PBE gives the BiNaS₂ (112̄0) surface in #166 (4.1 Å film) a CBM depth below vacuum of 2.66 eV. HSE06@PBE predicts that the SnHfO₄ (100) surface in #65 (10.2 Å film) has a calculated Eg of 2.83 eV. PBEsol predicts that HfZrCl8 in P2 (remark: doubtful) has a hole eff. mass (directional harmonic avg.) of 2.054 m_e. PBEsol predicts that ordered CdSe₀.₇₅S₀.₂₅ in #221 has a near-Fermi-level density of states (DOS, window half-width ≈ 0.4 eV) of 0.139 states/eV per atom.